Computed values

## GeSSe (P2/m, no. 10)
PBE+D3(BJ) results
lowest q = 0 optical phonon frequency ν_opt (minus sign if imaginary): 85.78 cm^-1

## Hf2O8TiV (Cm, no. 8)
SevenNet-0 (machine-learned potential) results
lowest q = 0 optical phonon frequency ν_opt (minus sign if imaginary): -81.55 cm^-1

## CuPt-ordered GaAlAs2 (R3m), +3% uniaxial strain along [1-100]
DFT-LDA results
lowest q = 0 optical phonon frequency ν_opt (minus sign if imaginary): 63.85 cm^-1

## La4Mn3RuSi4 (Pmm2, no. 25)
MACE-MPA-0 (machine-learned potential) results
lowest q = 0 optical phonon frequency ν_opt (minus sign if imaginary): 64.89 cm^-1

## F4InRu (P-43m, no. 215)
MACE-MPA-0 (machine-learned potential) results
lowest q = 0 optical phonon frequency ν_opt (minus sign if imaginary): 69.57 cm^-1

## Mg2GaAl3O8 (C2/m)
MACE-MPA-0 (machine-learned potential) results
lowest q = 0 optical phonon frequency ν_opt (minus sign if imaginary): 158.9 cm^-1

## Br2IPbRb (P4/mmm, no. 123)
PET-OMAD-S (machine-learned potential) results
lowest q = 0 optical phonon frequency ν_opt (minus sign if imaginary): -42.15 cm^-1

## PtSi2Ta (P4/mmm, no. 123)
PET-OMAD-S (machine-learned potential) results
lowest q = 0 optical phonon frequency ν_opt (minus sign if imaginary): 45.42 cm^-1

## anatase (titanium dioxide), +2% biaxial strain in the (001) plane, other dimensions held
r2SCAN+D3(BJ) results
lowest q = 0 optical phonon frequency ν_opt (minus sign if imaginary): 77.57 cm^-1
orientationally averaged electronic relative permittivity ε_r,∞: 6.067
static refractive index n(0) averaged over directions: 2.463
optical birefringence (extraordinary minus ordinary): -0.061
experiment: unstrained TiO2 (anatase, I41/amd): electronic permittivity = 6.25 (at 600 nm), refractive index = 2.554 (at 589 nm), size of the birefringence = 0.073 (at 589 nm)

## rutile germania, started as Pnnm
GGA-PBE results
lowest q = 0 optical phonon frequency ν_opt (minus sign if imaginary): 151.6 cm^-1

## cadmium telluride, +3% biaxial strain in the (111) plane
bond-order (force field) results
lowest q = 0 optical phonon frequency ν_opt (minus sign if imaginary): 175.6 cm^-1

## Sc2AlN3 (P-3m1)
GGA-PBEsol results
lowest q = 0 optical phonon frequency ν_opt (minus sign if imaginary): 186.4 cm^-1
orientationally averaged electronic relative permittivity ε_r,∞: 9.373
static refractive index n(0) averaged over directions: 3.062

## InN3ScY (P3m1, no. 156)
SevenNet-0+D3(BJ) (machine-learned potential) results
lowest q = 0 optical phonon frequency ν_opt (minus sign if imaginary): 108.9 cm^-1

## AlB2-type TiB2 (P6/mmm), at 4 GPa
CHGNet 0.3.0 (machine-learned potential) results
lowest q = 0 optical phonon frequency ν_opt (minus sign if imaginary): 253.6 cm^-1

## AlBNP (P-6m2, no. 187), +1.5% shear strain between [1-100] and [11-20]
PBE+D3(BJ) results
lowest q = 0 optical phonon frequency ν_opt (minus sign if imaginary): 51.50 cm^-1

## Ru2RhNiAl4 (R-3m)
PET-OMat-S (machine-learned potential) results
lowest q = 0 optical phonon frequency ν_opt (minus sign if imaginary): 147.4 cm^-1

## wurtzite CuCl (P63mc), +1% biaxial strain in the (0001) plane
SevenNet-l3i5 (machine-learned potential) results
lowest q = 0 optical phonon frequency ν_opt (minus sign if imaginary): 31.03 cm^-1

## BGaN2 (R3m, no. 160), at 5 GPa
DFT-LDA results
lowest q = 0 optical phonon frequency ν_opt (minus sign if imaginary): 264.0 cm^-1

## AlCGaO (R3m, no. 160), at 5 GPa
GGA-PBE results
lowest q = 0 optical phonon frequency ν_opt (minus sign if imaginary): 144.7 cm^-1

## Li5NCl2 (R-3m), at 3 GPa
GGA-PBEsol results
lowest q = 0 optical phonon frequency ν_opt (minus sign if imaginary): 120.0 cm^-1

## NbAs (P63/mmc)
GGA-PBEsol results
lowest q = 0 optical phonon frequency ν_opt (minus sign if imaginary): 190.5 cm^-1

## ZrSe2 (P-3m1)
MACE-MPA-0+D3(BJ) (machine-learned potential) results
lowest q = 0 optical phonon frequency ν_opt (minus sign if imaginary): 132.0 cm^-1

## CNNb2 (Pmm2, no. 25), +1% biaxial strain in the (100) plane
SevenNet-l3i5 (machine-learned potential) results
lowest q = 0 optical phonon frequency ν_opt (minus sign if imaginary): 143.1 cm^-1

## montroydite (mercury(II) oxide), +2.25% shear strain between [001] and [100]
PBE+D3(BJ) results
lowest q = 0 optical phonon frequency ν_opt (minus sign if imaginary): 35.71 cm^-1
orientationally averaged electronic relative permittivity ε_r,∞: 6.161
static refractive index n(0) averaged over directions: 2.482
experiment: unstrained HgO (montroydite, orthorhombic, Pnma): refractive index = 2.5 (at 589 nm, single value)